Simulation summary

[DFT-LDA] PtTe2 (space group C2/m, no. 12): electronic density of states near the Fermi level (within about 0.2 eV) = 0.329 states/eV per atom, avg. Fermi velocity vF = 4.966 10⁵ m/s
[GGA-PBEsol] (010) NaTmS2O8 surface (space group P21/m, no. 11), film thickness 6.9 Å: maximum local spin moment = 1.786 μB